{"formula": "S4SnV", "sg": "#156", "xc": "MACE-MPA-0+D3(BJ) (machine-learned potential)", "remark": "without LO-TO splitting", "maximum zone-center phonon frequency (no LO-TO splitting) [cm^-1]": 361}
{"formula": "GeNi3RuSi3", "sg": "#146", "xc": "DFT-PBEsol", "remark": "without LO-TO splitting", "maximum zone-center phonon frequency (no LO-TO splitting) [cm^-1]": 390}